DFT results

Formula	Symmetry	System	Theory	Remark	Ionization potential [eV]
Ti2N2O	Cmc21	(010) surface, 9.0 Å film	DFT (PBEsol)	-	4.7
Ga2TeSe	-	sheet	DFT (PBEsol)	doubtful	5.6
(100) tetragonal LaSi2NbO8 surface	I-4m2, tetragonal	d_slab = 6.9 Å	DFT (PBEsol)	-	7.2
(10-10) 2H-carborundum surface	-	8.0 Å film with H-terminated surfaces	DFT-LDA	-	5.1